Simulation summary

We ran harmonic transition-state theory on RPBE//rev-vdW-DF2 on the elementary step HCOOH* → COOH* + H* on Rh(111) precovered with 1.9 cyclopentadienyl groups per nm² (simulation cell of 1.57 nm² in the surface plane) (remark: any barrier to entering the layer is left out) and found that its log10(reaction probability per collision from the gas) at 300 °C, site blocking by the layer ignored is -9.3.